Simulation summary

We ran MS0 on SrTaNO2 (P4mm) and found that its enthalpy of formation is -2.5 eV atom⁻¹.